Calculated properties

Q: What does DFT-r2SCAN give for the (10-13) surface plane of D019 MoIr3?
A: The specific surface energy is 3.08 J m⁻².

Task: estimate the DFT-r2SCAN result for the (101) surface plane of ScMgAl2 [P4/mmm].
Answer: specific surface energy 1.48 J m⁻²

Task: estimate the DFT-r2SCAN result for the (40-1) surface plane of ordered Ta2.5Nb2.5Mo [C2/m].
Answer: specific surface energy 2.63 J m⁻²

Q: What does DFT-r2SCAN give for the (11-20) surface of CdIn4As4S [R3m]?
A: The specific surface energy is 0.54 J m⁻².

Task: estimate the DFT-r2SCAN result for the (010) surface plane of TiGeO4 [Cmmm].
Answer: specific surface energy 0.81 J m⁻²

Q: What does DFT-r2SCAN give for the (114) surface plane of Ti5Si2Sb [I4/mcm]?
A: The specific surface energy is 1.91 J m⁻².

Task: estimate the DFT-r2SCAN result for the (02-21) surface of TlAu31S16 [R-3m].
Answer: specific surface energy 0.47 J m⁻²

Q: What does DFT-r2SCAN give for the (011) surface plane of Na3B5O8S [P21/c]?
A: The specific surface energy is 0.61 J m⁻².

Task: estimate the r2SCAN+rVV10 result for the (213) surface of tetragonal CsPb2Cl5 [I4/mcm].
Answer: specific surface energy 0.31 J m⁻²

Q: What does DFT-r2SCAN give for the (0001) surface plane of SrBi2Te4 [R-3m]?
A: The specific surface energy is 0.04 J m⁻².

Task: estimate the r2SCAN+rVV10 result for the (40-7) surface plane of AsS2 [C2].
Answer: specific surface energy 0.51 J m⁻²

Task: estimate the r2SCAN+U result for the (010) surface of Fe7Sc(PO4)8 [P1].
Answer: specific surface energy 0.57 J m⁻²

Task: estimate the r2SCAN+rVV10 result for the (112) surface of Mo8BrF47 [I4mm].
Answer: specific surface energy 0.03 J m⁻²

Q: What does DFT-r2SCAN give for the (310) surface plane of Rh8Zn5B4 [Cmmm]?
A: The specific surface energy is 1.89 J m⁻².

Task: estimate the DFT-r2SCAN result for the (105) surface plane of Ir5ZnGa4 [P4/mmm].
Answer: specific surface energy 1.61 J m⁻²

Task: estimate the DFT-r2SCAN result for the (0001) surface plane of CaCu5-type YFe5.
Answer: specific surface energy 2.09 J m⁻²

Q: What does DFT-r2SCAN give for the (101) surface plane of CaCu6In6 [Immm]?
A: The specific surface energy is 0.91 J m⁻².

Task: estimate the DFT-r2SCAN result for the (103) surface plane of Sc2Zr3N4 [C2/m].
Answer: specific surface energy 1.55 J m⁻²

Task: estimate the DFT-r2SCAN result for the (112) surface plane of Hf3Pd3Al2 [C2/m] (remark: perhaps lowered by a distortion).
Answer: specific surface energy 1.67 J m⁻²

Q: What does DFT-r2SCAN give for the (20-21) surface plane of WC-type NbN?
A: The specific surface energy is 2.95 J m⁻².

Task: estimate the DFT-r2SCAN result for the (10-1) surface plane of La2RhAu [P21/m].
Answer: specific surface energy 0.86 J m⁻²

Q: What does DFT-r2SCAN give for the (001) surface of CaGa2S4 [Imma] (remark: perhaps lowered by a distortion)?
A: The specific surface energy is 0.60 J m⁻².

Q: What does r2SCAN+rVV10 give for the (001) surface of CuCr2O4 [I41/amd] (remark: may be polar)?
A: The specific surface energy is 1.49 J m⁻².

Task: estimate the r2SCAN+rVV10 result for the (311) surface plane of ordered Ga0.25Al0.75Sb [P-43m].
Answer: specific surface energy 0.84 J m⁻²